Simulation summary

Y2OsNiGe4 (space group Amm2)
functional: hybrid DFT (HSE06)
remark: without LO-TO splitting
highest zone-center phonon frequency: 286 cm-1

Sr<sub>2</sub>ZrNi<sub>3</sub>Sb<sub>4</sub> (strontium zirconium nickel antimonide) (space group No. 115)
functional: DFT (r2SCAN)
remark: without LO-TO splitting
highest zone-center phonon frequency: 223 cm-1

B2 CuSc (space group Pm-3m)
functional: DFT-LDA
remark: without LO-TO splitting
highest zone-center phonon frequency: 197 cm-1

Ba<sub>2</sub>LiIn<sub>7</sub> intermetallic (space group No. 115)
functional: PET-OMAD-S (machine-learned potential)
remark: without LO-TO splitting
highest zone-center phonon frequency: 273 cm-1

Hf2Mn3Ga (space group R-3m)
functional: PET-OMat-S (machine-learned potential)
remark: without LO-TO splitting
highest zone-center phonon frequency: 336 cm-1

In<sub>5</sub>Ga<sub>2</sub>Sb<sub>7</sub> (indium gallium antimonide) (space group No. 160)
functional: DFT (PBEsol)
remark: without LO-TO splitting
highest zone-center phonon frequency: 201 cm-1

C15 HfW<sub>2</sub> (space group No. 227)
functional: DFT (r2SCAN)
remark: without LO-TO splitting
highest zone-center phonon frequency: 267 cm-1

Sn<sub>2</sub>N<sub>2</sub>Se (space group No. 194)
functional: SevenNet-l3i5 (machine-learned potential)
remark: without LO-TO splitting
highest zone-center phonon frequency: 497 cm-1

Cd<sub>2</sub>Pb intermetallic (space group No. 225), constrained to the Mg<sub>2</sub>Pb lattice
functional: PET-OMat-S (machine-learned potential)
remark: without LO-TO splitting
highest zone-center phonon frequency: 92 cm-1

Be2STe (space group Pmc21)
functional: MACE-MPA-0 (machine-learned potential)
remark: without LO-TO splitting
highest zone-center phonon frequency: 494 cm-1

Pd<sub>4</sub>In intermetallic (space group No. 74)
functional: DFT (PBEsol)
remark: without LO-TO splitting
highest zone-center phonon frequency: 232 cm-1

Sr<sub>2</sub>N (strontium subnitride) (space group No. 166)
functional: rev-vdW-DF2
remark: without LO-TO splitting
highest zone-center phonon frequency: 361 cm-1

GaSbAl<sub>4</sub>N<sub>2</sub>P<sub>4</sub> (space group No. 8)
functional: DFT (PBEsol)
remark: without LO-TO splitting
highest zone-center phonon frequency: 731 cm-1

Ti<sub>3</sub>Ru intermetallic (space group No. 225)
functional: PET-OMat-S (machine-learned potential)
remark: without LO-TO splitting
highest zone-center phonon frequency: 236 cm-1

Ta<sub>4</sub>VMn<sub>5</sub> intermetallic (space group No. 123)
functional: hybrid DFT (HSE06)
remark: without LO-TO splitting
highest zone-center phonon frequency: 374 cm-1

TaIrP (tantalum iridium phosphide) (space group No. 62)
functional: PET-MAD-S 1.6 (machine-learned potential)
remark: without LO-TO splitting
highest zone-center phonon frequency: 418 cm-1

Sc<sub>5</sub>Pt<sub>4</sub>Si (scandium platinum silicide) (space group No. 123)
functional: PET-OMat-S (machine-learned potential)
remark: without LO-TO splitting
highest zone-center phonon frequency: 272 cm-1

UAl<sub>3</sub> (uranium trialuminide) (space group No. 221), +2.25% uniaxial strain parallel to [001]
functional: SevenNet-0 (machine-learned potential)
remark: not the ground state; without LO-TO splitting
highest zone-center phonon frequency: 241 cm-1

MnFe<sub>8</sub>Pt<sub>3</sub> intermetallic (space group No. 10)
functional: PET-OMat-S (machine-learned potential)
remark: not the ground state; without LO-TO splitting
highest zone-center phonon frequency: 259 cm-1

CrIr<sub>2</sub> intermetallic (space group No. 8)
functional: MACE-MPA-0 (machine-learned potential)
remark: without LO-TO splitting
highest zone-center phonon frequency: 245 cm-1

ordered Cd<sub>0.5</sub>Zn<sub>0.5</sub>Pd (space group No. 225)
functional: optB88-vdW
remark: without LO-TO splitting
highest zone-center phonon frequency: 174 cm-1

Mg2Ge2P3As (space group C2)
functional: DFT (PBEsol)
remark: without LO-TO splitting
highest zone-center phonon frequency: 376 cm-1

La<sub>2</sub>Co<sub>2</sub>Ge (lanthanum cobalt germanide) (space group No. 166)
functional: MACE-MPA-0 (machine-learned potential)
remark: without LO-TO splitting
highest zone-center phonon frequency: 251 cm-1

NaLaZr2O6 (space group P4/mmm)
functional: MACE-MPA-0 (machine-learned potential)
remark: without LO-TO splitting
highest zone-center phonon frequency: 772 cm-1

B<sub>5</sub>AlN<sub>4</sub>P<sub>2</sub> (space group No. 146)
functional: PET-OMAD-S (machine-learned potential)
remark: without LO-TO splitting
highest zone-center phonon frequency: 1179 cm-1

LaPdAs (space group I41md)
functional: DFT (PBEsol)
remark: without LO-TO splitting
highest zone-center phonon frequency: 241 cm-1

Co2BiCu2In (space group P3m1)
functional: PET-OMat-S (machine-learned potential)
remark: without LO-TO splitting
highest zone-center phonon frequency: 212 cm-1

PdCu<sub>15</sub> intermetallic (space group No. 187)
functional: DFT (PBEsol)
remark: without LO-TO splitting
highest zone-center phonon frequency: 278 cm-1

BiTl<sub>2</sub>FeO<sub>6</sub> (bismuth thallium iron oxide) (space group No. 146)
functional: MACE-MPA-0 (machine-learned potential)
remark: not the ground state; without LO-TO splitting
highest zone-center phonon frequency: 487 cm-1

K<sub>2</sub>Na<sub>2</sub>PoSe (space group No. 129)
functional: hybrid DFT (HSE06)
remark: without LO-TO splitting
highest zone-center phonon frequency: 205 cm-1

ordered Mg<sub>0.5</sub>Cd<sub>0.5</sub>BeS<sub>2</sub> (space group No. 156)
functional: SevenNet-l3i5+D3(BJ) (machine-learned potential)
remark: without LO-TO splitting
highest zone-center phonon frequency: 654 cm-1

CH<sub>3</sub>Cl (space group No. 14), at a pressure of 2 GPa
functional: DFT-LDA
remark: without LO-TO splitting
highest zone-center phonon frequency: 3066 cm-1